{"formula": "spodumene (AlLiO6Si2)", "case": "(001) face, film 4.9 angstroms in thickness", "xc": "PBEsol", "surface energy σ [J/m^2]": 1.51}
{"formula": "NbO4Sr2", "sg": "I4/mmm", "case": "(100) face, film 4.0 angstroms in thickness", "xc": "MACE-MPA-0 (machine-learned potential)", "surface energy σ [J/m^2]": 0.48}
{"formula": "Ge3SeSn2Te4", "sg": "R3m", "case": "(11-20) face, film 6.5 angstroms in thickness", "xc": "SCAN+rVV10", "remark": "doubtful: it includes the strain energy of another functional's geometry", "surface energy σ [J/m^2]": 0.49}
{"formula": "AuMoV2", "sg": "P4/nmm", "case": "(101) face, film 9.0 angstroms in thickness", "xc": "BEEF-vdW", "remark": "doubtful: it includes the strain energy of another functional's geometry", "surface energy σ [J/m^2]": 2.32}
{"formula": "Cu2GePd6", "sg": "P-62m", "case": "(10-10) face, film 18.8 angstroms in thickness", "xc": "WC", "remark": "doubtful: it includes the strain energy of another functional's geometry", "surface energy σ [J/m^2]": 1.75}
{"formula": "C2SSc4Se", "sg": "P-6m2", "case": "(11-20) face, film 8.6 angstroms in thickness", "xc": "r²SCAN", "surface energy σ [J/m^2]": 1.68}
{"formula": "Ga2SnSrZn", "sg": "Imm2", "case": "(100) face, film 6.7 angstroms in thickness", "xc": "HISS", "remark": "doubtful: it includes the strain energy of another functional's geometry", "surface energy σ [J/m^2]": 0.68}
{"formula": "As2K3Na2Rb", "sg": "P3m1", "case": "(11-20) face, film 8.0 angstroms in thickness", "xc": "r2SCAN+rVV10", "surface energy σ [J/m^2]": 0.41}
{"formula": "MoNi2Zn", "sg": "P4/mmm", "case": "(110) surface, 5.6 Å film", "xc": "LDA", "remark": "doubtful: it includes the strain energy of another functional's geometry", "surface energy σ [J/m^2]": 2.70}
{"formula": "La2SbSe", "sg": "R-3m", "case": "(11-20) face, film 8.9 angstroms in thickness", "xc": "TM", "remark": "doubtful: it includes the strain energy of another functional's geometry", "surface energy σ [J/m^2]": 1.05}
{"formula": "RbHS", "sg": "Cmcm", "case": "(100) surface, 9.8 Å film", "xc": "BLYP", "remark": "doubtful: it includes the strain energy of another functional's geometry", "surface energy σ [J/m^2]": 0.10}
{"formula": "AsC2Hf4Te", "sg": "P-6m2", "case": "(11-20) face, film 5.1 angstroms in thickness", "xc": "rev-vdW-DF2", "remark": "doubtful: it includes the strain energy of another functional's geometry", "surface energy σ [J/m^2]": 2.13}
{"formula": "GeNiZr4", "sg": "I422", "case": "(100) face, film 6.5 angstroms in thickness", "xc": "r²SCAN", "surface energy σ [J/m^2]": 2.09}
{"formula": "CdGe2O5", "sg": "P-1", "case": "(010) face, film 9.9 angstroms in thickness", "xc": "HSEsol", "remark": "doubtful: it includes the strain energy of another functional's geometry", "surface energy σ [J/m^2]": 1.31}
{"formula": "Nb4SnSe8", "sg": "F-43m", "case": "(001) surface, 5.3 Å film", "xc": "PBEsol", "surface energy σ [J/m^2]": 0.41}
{"formula": "AuInSr", "sg": "Pnma", "case": "(100) face, film 3.8 angstroms in thickness", "xc": "HSE06", "remark": "doubtful: it includes the strain energy of another functional's geometry", "surface energy σ [J/m^2]": 0.77}
{"formula": "Co5CuTi6", "sg": "Immm", "case": "(001) face, film 12.5 angstroms in thickness", "xc": "MACE-MPA-0 (machine-learned potential)", "surface energy σ [J/m^2]": 1.88}
{"formula": "delta′-dititanium nitride", "case": "(101) face, film 3.7 angstroms in thickness", "xc": "r2SCAN+rVV10", "remark": "doubtful: it includes the strain energy of another functional's geometry", "surface energy σ [J/m^2]": 2.79}
{"formula": "InNi4Sb", "sg": "Cmcm", "case": "(010) face, film 8.7 angstroms in thickness", "xc": "MACE-MPA-0 (machine-learned potential)", "surface energy σ [J/m^2]": 1.08}
{"formula": "InGaO2", "sg": "R-3m", "case": "(11-20) surface, 7.5 Å film", "xc": "r2SCAN+D3(BJ)-ATM", "remark": "doubtful: it includes the strain energy of another functional's geometry", "surface energy σ [J/m^2]": 1.53}
{"formula": "Au6NiPd", "sg": "I4/mmm", "case": "(100) face, film 4.0 angstroms in thickness", "xc": "EAM (force field)", "surface energy σ [J/m^2]": 1.16}
{"formula": "CdO2Sn", "sg": "P21/m", "case": "(110) face, film 8.3 angstroms in thickness", "xc": "WC", "remark": "doubtful: it includes the strain energy of another functional's geometry", "surface energy σ [J/m^2]": 0.40}
{"formula": "Ag2CdGeSe3Te", "sg": "Cm", "case": "(010) face, film 16.8 angstroms in thickness", "xc": "PBEsol", "surface energy σ [J/m^2]": 0.35}
{"formula": "HgS2Zn", "sg": "Cm", "case": "(010) face, film 7.9 angstroms in thickness", "xc": "r2SCAN+SOC", "remark": "doubtful: it includes the strain energy of another functional's geometry", "surface energy σ [J/m^2]": 0.34}
{"formula": "Zr2ZnAl", "sg": "Amm2", "case": "(010) surface, 8.4 Å film", "xc": "PBEsol", "surface energy σ [J/m^2]": 1.86}
{"formula": "Cd2MgS3", "sg": "Cmc21", "case": "(100) face, film 18.4 angstroms in thickness", "xc": "HSE06", "surface energy σ [J/m^2]": 0.39}
{"formula": "BMnSi", "sg": "P21/m", "case": "(010) face, film 4.3 angstroms in thickness", "xc": "PBEsol", "surface energy σ [J/m^2]": 2.71}
{"formula": "B2CY", "sg": "Pbam", "case": "(100) face, film 10.0 angstroms in thickness", "xc": "PBEsol", "surface energy σ [J/m^2]": 2.60}
{"formula": "Mg2AuAg", "sg": "Fm-3m", "case": "(110) surface, 4.6 Å film", "xc": "HSE06", "remark": "doubtful: it includes the strain energy of another functional's geometry", "surface energy σ [J/m^2]": 0.87}
{"formula": "AlO6Ta2", "sg": "P42/mnm", "case": "(001) face, film 4.5 angstroms in thickness", "xc": "vdW-DF2", "remark": "doubtful: it includes the strain energy of another functional's geometry", "surface energy σ [J/m^2]": 2.57}
{"formula": "GaPtSc", "sg": "Pnma", "case": "(010) face, film 8.7 angstroms in thickness", "xc": "r²SCAN", "surface energy σ [J/m^2]": 1.64}
{"formula": "CaSr3Zn2", "sg": "P4mm", "case": "(110) face, film 8.1 angstroms in thickness", "xc": "r²SCAN", "surface energy σ [J/m^2]": 0.50}